Ca2Ga2S4Se [P-3m1, trigonal] by Boltzmann equation in r2SCAN+rVV10 → ratio of coherence conductivity κc to total lattice thermal conductivity κL at 300 K (BTE with the r2SCAN functional) 2.11 %, κph anisotropy ratio (max/min, 300 K, r2SCAN-BTE) 6.42, lattice thermal conductivity along the least conductive direction at 300 K (BTE, r2SCAN) 1.66 W/(m·K), mean relative phonon linewidth at 300 K (BTE, r2SCAN) 1.38 %, mean phonon thermal conductivity κph at 300 K from r2SCAN (van der Waals interactions included for layered and chain compounds) 7.65 W/(m·K)
SnB4O7 [Pmn21] by Boltzmann equation in r2SCAN → ratio of coherence conductivity κc to total lattice thermal conductivity κL at 300 K (BTE with the r2SCAN functional) 7.20 %, κph anisotropy ratio (max/min, 300 K, r2SCAN-BTE) 2.01, lattice thermal conductivity along the least conductive direction at 300 K (BTE, r2SCAN) 4.06 W/(m·K), mean relative phonon linewidth at 300 K (BTE, r2SCAN) 1.12 %, average lattice thermal conductivity at 300 K (r2SCAN) 6.74 W/(m·K)